[r²SCAN] Ca₃N₂ (C2/m, monoclinic): bulk modulus K = 59 GPa
[r²SCAN] V5Os3B12 (P-6m2): bulk modulus K = 303 GPa
[r2SCAN+U] MnScVO5 (C2/c): bulk modulus K = 129 GPa
[r2SCAN+rVV10] AgSbSe (Pnma, orthorhombic): bulk modulus K = 47 GPa
[r²SCAN] Cu4In2GaAlS8 (P-4): bulk modulus K = 80 GPa
[r2SCAN+U] MgV₃Si₂O₈ (Cmcm, orthorhombic): bulk modulus K = 199 GPa
[r²SCAN] Cr₂V₃N₃ (I4/mmm, tetragonal): bulk modulus K = 218 GPa
[r²SCAN] Mg3BN3 (P63/mmc): bulk modulus K = 108 GPa
[r²SCAN] Sr₂Sn₂Te (R3̄m, rhombohedral): bulk modulus K = 37 GPa
[r²SCAN] NaLiSn₂ (R3̄m, rhombohedral): bulk modulus K = 21 GPa
[r²SCAN] FeCoSb (F-43m): bulk modulus K = 144 GPa
[r²SCAN] Ti4CrMnInAl (Pmm2): bulk modulus K = 102 GPa
[r²SCAN] HfTi₈PbSi₂C₆ (P3m1, trigonal): bulk modulus K = 176 GPa
[r²SCAN] Ca2LuY2Co5C5 (P-4m2): bulk modulus K = 114 GPa
[r2SCAN+rVV10] Th₄AgAs₃ (Pm3̄m, cubic): bulk modulus K = 100 GPa
[r2SCAN+rVV10] InSn₂Sb (I4̄2d, tetragonal): bulk modulus K = 42 GPa
[r²SCAN] Na₄MoO₄ (Cmcm, orthorhombic): bulk modulus K = 60 GPa
[r²SCAN] AgAlTe2 (I-42d): bulk modulus K = 47 GPa
[r2SCAN+rVV10] CrTeI (P3m1, trigonal): bulk modulus K = 26 GPa
[r2SCAN+rVV10] Ag₅HgIn₂ (Amm2, orthorhombic): bulk modulus K = 92 GPa
[r2SCAN+U] K₂Fe₅Ge₆O₁₉(OH)₃ (P3, trigonal): bulk modulus K = 152 GPa
[r²SCAN] MgMn₄AlB₄ (Pmmm, orthorhombic): bulk modulus K = 115 GPa
[r²SCAN] FeCoPd₁₄Be₁₆ (Fm3̄m, cubic): bulk modulus K = 191 GPa
[r²SCAN] Ba₄CaGd₃Y₄O₁₅ (Pm, monoclinic): bulk modulus K = 105 GPa
[r²SCAN] La₂Mo₂O₇ (Fd3̄m, cubic): bulk modulus K = 188 GPa
[r2SCAN+D4] orthorhombic CoTe₂ (Pnnm, orthorhombic): bulk modulus K = 79 GPa
[r2SCAN+D4] As₂PoSe₂ (R3̄m, rhombohedral): bulk modulus K = 32 GPa
[r2SCAN+rVV10] MgZnBi (P-3m1): bulk modulus K = 37 GPa
[r2SCAN+U] MnTiO(PO4) (C2/c): bulk modulus K = 145 GPa
[r²SCAN] Sr2AlO3 (Immm): bulk modulus K = 107 GPa
[r2SCAN+U] MnFeV₂O₈ (P1, triclinic): bulk modulus K = 176 GPa
[r2SCAN+rVV10] LiAt (F4̄3m, cubic): bulk modulus K = 15 GPa